First-principles data

trigonal Te(0001) slab (space group P3₁21, no. 152), 6.0 Å slab by PBEsol (remark: doubtful: it includes the strain energy of another functional's geometry) => surface energy per unit area 0.26 J/m²